InYAl2N4 (P3m1), under +3% of biaxial strain in the (0001) plane (on the ordered crystal's own axes) by GW (G0W0@PBEsol) -> calculated widest gap near the Fermi level 2.090 eV, calculated gap between filled and empty levels 2.090 eV
SnZn₂Pd₄Ge (No. 123), Zn-site Ni (8-fold site), sublattice concentration 1/8 by DFT-PBEsol -> density of states within about 0.4 eV of the Fermi level 0.427 states/eV per atom
CaLa2ZrO6 (R-3), (10-10) surface, 6.9 Å film by DFT-PBEsol -> electron affinity 2.04 eV
Ti₃Si (No. 223), Ti-site Nb, sublattice concentration 1/24 by DFT-r2SCAN -> substitution energy -0.01 eV
RuCoAl (Cmcm) by PET-OMat-S (machine-learned potential) -> volume 13.0 Å³/atom
purple plague (AuAl2) (Fm-3m) by DFT-r2SCAN -> density of states within about 0.4 eV of the Fermi level 0.289 states/eV per atom
Zn₅NiTi₂(100) (No. 139), 9.6 Å slab by DFT (LDA) (remark: doubtful: it includes the strain energy of another functional's geometry) -> surface energy 1.86 J/m2
In₂AuNa₃ (No. 227), neutral In self-interstitial, 24-site supercell, all Δμ = 0 relative to the elemental phases by GAM (remark: doubtful: it includes the strain energy of another functional's geometry) -> defect formation energy 1.16 eV
Sn₄SrBaO₆ (No. 38) by DFT-HSE06 -> energy of formation -1.85 eV/atom
In₆ScY (No. 123), In-site Pb (next to 8 In and 4 Y), sublattice concentration 1/24 by DFT (LDA) -> density of states within about 0.4 eV of the Fermi level 0.438 states/eV per atom
hexagonal samarium oxide (No. 164) by DFT-PBEsol -> lattice constant a 3.744 Å, lattice constant c 5.764 Å, density 8.278 g/cm³, mean distance to the nearest neighbour 2.316 Å, shortest distance between two atoms 2.251 Å; vs expt.: a = 3.778, c = 5.94 Å (A-type, Zr-stabilised, not pure Sm2O3); Sm2O3 (monoclinic, C2/m): density = 7.68 g/cm³
Hg2Zn2S3Te (Pm), Al substituting for Zn (site 2 of 4), 1 in 8 by DFT-r2SCAN -> calculated gap between filled and empty levels 0.000 eV
Ti₄Zr(110) (No. 87), 13.9 Å slab by optB88-vdW -> density of states within about 0.2 eV of the Fermi level 1.556 states/eV per atom
Zn₃BeTe₄ (No. 115) by DFT-PBEsol -> calculated widest gap near the Fermi level 1.661 eV, calculated gap between filled and empty levels 1.661 eV
ZnCu₂GeS₂Se₂ (No. 42), neutral Cu-on-S antisite, 40-site supercell, all Δμ = 0 relative to the elemental phases by DFT (LDA) (remark: doubtful: it includes the strain energy of another functional's geometry) -> defect formation energy 3.63 eV
Nb₂Ta₄C₃ (No. 156), C-site N (site 1 of 3), sublattice concentration 1/12 by DFT-r2SCAN -> lattice constant a 3.116 Å, lattice constant c 14.85 Å, mean distance from the doped site to its 6 nearest neighbours 2.191 Å, change in volume per atom -0.276 %
Bi₂Lu₂Cs₂S (No. 139), neutral Cs vacancy, 35-site supercell, all Δμ = 0 relative to the elemental phases by rMS-RPBEl (remark: doubtful: it includes the strain energy of another functional's geometry) -> defect formation energy 1.27 eV
SrCuBi (P-6m2) by DFT-PBEsol -> bulk modulus 47 GPa
CdZn3S4 (R3m), (11-20) surface, 7.7 Å film by DFT-HSE06 -> mean distance to the nearest neighbour 2.313 Å, distance between the film's outermost nuclei 6.641 Å, shortest distance between two atoms 2.251 Å
SnGe₇Se₃Te₅ (No. 6), neutral Ge-on-Se antisite (site 1 of 3), 32-atom supercell by DFT-r2SCAN -> calculated gap between filled and empty levels 0.000 eV
fcc iridium (No. 225), Er on a lattice site, sublattice concentration 1/27 by HSEsol -> density of states within about 0.4 eV of the Fermi level 0.701 states/eV per atom, spin polarisation near the Fermi level 1.75 %, largest spin moment on one atom 2.974 μB
Ti2NiPd5 (I4/mmm) by MACE-MPA-0 (machine-learned potential) -> volume 14.6 Å³/atom
Cd3HgSeS3 (Amm2) by PBEsol+D3 (remark: doubtful: it includes the strain energy of another functional's geometry) -> energy of formation -0.53 eV/atom
YWN3 (C2/m), (010) surface, 7.1 Å film by DFT-HSE06 -> surface energy 1.36 J/m2
hexagonal iron germanide(10-11) (No. 191), 10.6 Å slab by DFT (LDA) (remark: doubtful: it includes the strain energy of another functional's geometry) -> surface energy 2.29 J/m2
NiAl₂O₄ (nickel aluminate) (No. 141), Al-site Ta, sublattice concentration 1/8 by DFT-PBEsol -> substitution energy 1.29 eV
Nb₂O₅ (niobium pentoxide) (No. 2), Nb-site Ga, sublattice concentration 1/8 by DFT-r2SCAN -> net spin moment of the cell 2 μB, largest spin moment on one atom 0.992 μB
SnInAu₂Cd₂ (No. 115) by MS-PBEl (remark: doubtful) -> energy of mixing from CdAuSn and CdAuIn in the F-43m structure 2.516 meV/atom
Zn₂Cd₃SeTe₄ (No. 160), neutral Te vacancy (site 3 of 4), 40-site supercell, all Δμ = 0 relative to the elemental phases by DFT-PBEsol -> defect formation energy 2.84 eV
Hf₂SnSrO₆ (No. 146), neutral O vacancy (next to 2 Hf), 30-site supercell, all Δμ = 0 relative to the elemental phases by vdW-DF-cx (remark: doubtful: it includes the strain energy of another functional's geometry) -> defect formation energy 6.36 eV
InRbBr₂ (No. 15) by DFT-PBEsol -> mean electron mass 0.57 m_e
Cu₃PtCo (No. 8) by DFT-HSE06 -> density of states within about 0.4 eV of the Fermi level 0.259 states/eV per atom, spin polarisation near the Fermi level -7.81 %, largest spin moment on one atom 2.300 μB